r2SCAN ΔSCF gives Va(O)–Hᵢ in cuprite cuprous oxide (charge -1, atom: Cu with 1 H at 1.71 Å, 1 O at 2.00 Å and 3 Cu at 2.38 to 2.49 Å, 1.4 Å from the defect) (remark: such values missed their lab check, which had only other elements) a Cu 2p core-level shift (CLS) referenced to the ideal bulk crystal of -0.80 eV, an initial-state term of ΔEB(Cu 2p) (defective minus perfect crystal) of -0.78 eV and a final-state term of the Cu 2p CLS (referenced to the defect-free bulk) of -0.02 eV.